DFT results

a-SiO₂ slab with 4.1 surface OH per nm², reaction O-[C3H9Si]* + Ru(EtCp)2 → O-Ru(EtCp)* + [C3H9Si]EtCp (Ru(EtCp)2 = bis(ethylcyclopentadienyl)ruthenium) at a full inhibitor layer of (diethylamino)trimethylsilane (bound by SiMe3(NEt2) + H* → SiC3H9* + C4H11N; 2.8 per nm²), less one molecule per cell,, cell footprint 1.45 nm², gas pressure set to 10 Pa by transition-state theory on optB88-vdW//r²SCAN+rVV10 (remark: not checked against measurements; a higher saddle may lie on the way; from a constrained structure, not a true saddle; one patch of a glass that a learned potential made; the slab has a lower form; with estimated vibrations) → log10 of net reaction events per site per second at 150 °C, disregarding competing reactions -37.9, log10 of net reaction events per site per second at 250 °C, disregarding competing reactions -31.3, log10 of net reaction events per site per second at 350 °C, disregarding competing reactions -26.8
amorphous Si3N4 with 4.3 NH2 and 4.3 NH per nm², reaction Mo(CO)6 → Mo(CO)5* + CO at a full inhibitor layer of methanesulfonic acid (bound by MeSO3H + NH2* → CH3SO3* + NH3; 3.4 per nm²), less one molecule per cell,, 1.16 nm² cell, gas at 10 Pa by transition-state theory on ωB97M-V//r²SCAN+rVV10 (remark: not checked against measurements; its edge-sharing tetrahedra may be unusually reactive; one patch of a glass that a learned potential made; the slab has a lower form; with estimated vibrations) → log10 of net reaction events per site per second at 150 °C, disregarding competing reactions -9.5, log10 of net reaction events per site per second at 250 °C, disregarding competing reactions -7.8, log10 of net reaction events per site per second at 350 °C, disregarding competing reactions -6.6
bare W(110) surface, reaction HfCp(OMe)3 → Hf(C5H5)(OMe)2* + OMe* (HfCp(OMe)3 = (cyclopentadienyl)trimethoxohafnium) at a full inhibitor layer of acetylacetone (enol) (bound by Hacac → C5H7O2* + ½ H2; 2.7 per nm²), cell footprint 1.48 nm², gas pressure set to 10 Pa by transition-state theory on rev-vdW-DF2//r²SCAN+rVV10 (remark: not checked against measurements; the product can fall back, so it assumes a further step that takes 1 s; with estimated vibrations) → log10 of net reaction events per site per second at 150 °C, disregarding competing reactions -30.6, log10 of net reaction events per site per second at 250 °C, disregarding competing reactions -26.5, log10 of net reaction events per site per second at 350 °C, disregarding competing reactions -25.1
bare Ru(0001) surface, reaction Hf(NEtMe)4 → Hf(NEtMe)3* + NEtMe* (Hf(NEtMe)4 = tetrakis(ethylmethylamido)hafnium) at a full inhibitor layer of butanal (bound by butanal → C4H7O* + ½ H2; 3.8 per nm²), cell footprint 1.57 nm², gas pressure set to 10 Pa by transition-state theory on optB88-vdW//r²SCAN+rVV10 (remark: not checked against measurements; from a constrained structure, not a true saddle; the final products' energy is unknown; the inhibitors move aside, over an unknown barrier; with estimated vibrations) → log10 of net reaction events per site per second at 150 °C, disregarding competing reactions -25.0, log10 of net reaction events per site per second at 250 °C, disregarding competing reactions -21.6, log10 of net reaction events per site per second at 350 °C, disregarding competing reactions -19.2
amorphous Al2O3 with 7.2 OH per nm², reaction Mo(cht)(CO)3 → Mo(cht)(CO)2* + CO (Mo(cht)(CO)3 = tricarbonyl(cycloheptatriene)molybdenum), 1.11 nm² cell, gas at 10 Pa by transition-state theory on optB88-vdW//r²SCAN+rVV10 (remark: r2SCAN+rVV10 missed its lab check on sticking probabilities; one patch of a glass that a learned potential made; the slab has a lower form) → log10 of net reaction events per site per second at 150 °C, disregarding competing reactions -4.8, log10 of net reaction events per site per second at 250 °C, disregarding competing reactions -4.3, log10 of net reaction events per site per second at 350 °C, disregarding competing reactions -3.9, log10 of net reaction events per site per second at 450 °C, disregarding competing reactions -3.7